DFT results

When PdTeSe (P213) is calculated with r2SCAN, the density is 7.68 g cm⁻³, the cohesive energy of the solid is 3.26 eV atom⁻¹ and the electronic density of states at the Fermi level N(EF) is 0.593 per eV per atom.
We ran r2SCAN on cubic ScMgPtTl (F-43m) and found that its mean atomic volume is 18.6 Å^3/atom.
We ran r2SCAN on monoclinic RbVMoO6 (Cc) and found that its mean atomic volume is 14.8 Å^3/atom.
We ran r2SCAN on TiCuSb (P63/mmc) and found that its ΔEf is -0.20 eV atom⁻¹.
When orthorhombic KLaNb4O12 (Amm2) is calculated with r2SCAN, the density is 4.96 g cm⁻³, the E_compound − E_competing phases is 33 meV per atom and the cohesive energy of the solid is 6.61 eV atom⁻¹.
When tetragonal Cd2OF2 (P-4m2) is calculated with r²SCAN+D4, the mean atomic volume is 14.4 Å^3/atom.
When Te2SeO7 (Pmn21) is calculated with an optimally tuned hybrid (PBE-based, with a spin-orbit correction), the calculated smallest vertical gap minus fundamental gap at the optimally tuned hybrid level is 0.12 eV.
When trigonal RbCaIrH6 (P3m1) is calculated with HSE06, the calculated minimum vertical gap between the valence and conduction bands is 4.70 eV.
We ran r²SCAN+rVV10 on RbTlCr2O8 (C2/m) and found that its density is 4.41 g cm⁻³, its E_compound − E_competing phases is 1 meV per atom and its cohesive energy of the solid is 4.51 eV atom⁻¹.
As measured, LiNbO3 (ferroelectric, R3c) has an optical gap of 3.78 eV (direct, optical absorption). We ran HSE06 on ilmenite-type LiNbO3 (R-3) and found that its calculated band-gap energy is 5.50 eV.
When tetragonal Zn2PdO3 (P42/mmc) is calculated with r2SCAN, the net magnetization is 0.00 μB/atom.
When tetragonal Ba2HfSnO6 (P4/mmm) is calculated with HSE06, the mean atomic volume is 14.3 Å^3/atom.